Task: estimate the vdW-DF-cx result for Cu4SnPbTe6 (space group Cm) (remark: doubtful: it includes the strain energy of another functional's geometry).
Answer: mixing enthalpy with respect to Imm2 Cu2SnTe3 and Imm2 Cu2PbTe3 -1.140 meV/atom